Simulation summary

r2SCAN+rVV10 run on aluminum vanadium oxide (AlVO4) (F-43m), germanium substitutional on aluminum, site fraction 1/8 finished: net spin moment of the cell = 1 μB, largest spin moment on one atom = 0.197 μB
r2SCAN+SOC run on intermetallic Hf5Ru4Zn (P4/mmm), (101) face, d_slab = 12.6 Å (remark: doubtful: it includes the strain energy of another functional's geometry) finished: surface energy = 2.81 J/m²
DFT (r2SCAN) run on Cr4Ru (I4/m), (100) surface, 6.4 Å film finished: surface energy = 3.20 J/m²
PBEsol+D3(BJ) run on Al2PAs (P-6m2), (11-20) face, d_slab = 10.9 Å finished: work function = 5.55 eV
hybrid DFT (HSE06) run on thorium carbide (ThC), thin (001)-oriented layer, approx. thickness 8 Å, Nb instead of the outermost Th finished: calculated band gap = 0.00 eV
PBEsol+DMFT run on CaIrNi (C2/m), neutral Ni vacancy, 36-atom cell finished: largest lasting moment of a d shell in the paramagnet = 0.163 μB, largest instantaneous moment of a d shell = 1.002 μB
HSEsol run on Hf6MnAs2 (P31m), neutral Mn-on-Hf antisite (14-fold site), 27-atom cell finished: density of states within about 0.4 eV of the Fermi level = 0.432 states/eV per atom, spin polarisation near the Fermi level = 2.79 %, net spin moment of the cell = 12.08 μB, largest spin moment on one atom = 3.802 μB
DFT (r2SCAN) run on intermetallic VAgAl2 (P4/mmm), (110) face, d_slab = 7.8 Å finished: surface energy = 1.59 J/m²